Compound & Space group & Case & Method & Result \\
\hline
Ca$_2$O$_2$Cl$_3$ & C2/m & (0 1 0) surface, 4.0 Å thick film & MACE-MPA-0 (machine-learned potential) & specific surface energy 0.19 J/m² \\
Ca$_2$IrNi$_4$Sb$_3$ & C222 & Cu replacing Ni (site 3 of 3), 1 of 12 replaced & GGA-PBEsol & substitution energy E$_{sub}$ 0.28 eV \\
Co$_3$Cu$_4$ & I4mm & - & PET-OMat-S (machine-learned potential) & bulk elastic modulus 161 GPa \\
SnPb$_2$Mg$_2$Se$_2$Te$_3$ & Imm2 & - & r²SCAN & ΔE$_f$ -0.72 eV/atom \\